DFT results

According to r2SCAN, V2MoAl [#131] has a lattice parameter a of 4.807 Å, a unit-cell parameter c of 4.924 Å, a mass density of 6.562 g/cm^3, a mean distance to the closest neighbouring atom of 2.480 Å, a minimum first-shell coordination distance d_min of Mo of 2.462 Å and a longest Mo bond length in the first coordination shell of 2.952 Å. According to r2SCAN, HfFeRhAl [#216] has a lattice parameter a of 6.114 Å, a mass density of 10.59 g/cm^3 and a mean distance to the closest neighbouring atom of 2.647 Å. According to r2SCAN, InAl5P3Sb3 [P3m1] has a lattice parameter a of 4.149 Å, a unit-cell parameter c of 20.58 Å, a mass density of 3.831 g/cm^3, a mean distance to the closest neighbouring atom of 2.487 Å, a minimum first-shell coordination distance d_min of In of 2.550 Å and a longest In bond length in the first coordination shell of 2.707 Å. According to r2SCAN, LaLu5IrTe2 [Amm2] has a lattice parameter a of 3.925 Å, a lattice constant b of 14.93 Å, a unit-cell parameter c of 8.037 Å, a mass density of 10.30 g/cm^3 and a mean distance to the closest neighbouring atom of 2.955 Å.